Calculated properties

gaseous Cu(dmap)2⁺, singlet, cation of: bis(1-dimethylamino-2-propoxo)copper by ωB97X-D3(BJ) => Hirshfeld charge on the Cu atom 0.68 e, Hirshfeld charge on each 1-dimethylamino-2-propoxo ligand 0.16 e
4H-SiC(0001̄) with single-bilayer steps and hydrogen passivation everywhere but the reaction site, reaction B(CH3)3(g) → B(CH3)2* + CH3* (dissociative adsorption; B(CH3)2 goes to the C atom and CH3 to the Si atom) at an atom of a step's edge and a top atom bonded to it (bare Si and bare C), 2.62 nm² cell by r2SCAN+rVV10 (remark: this method missed its lab check on barriers; no saddle was found; the barrier from the intact adsorbed state is unknown) => activation barrier (from the start of the path) 0.00 eV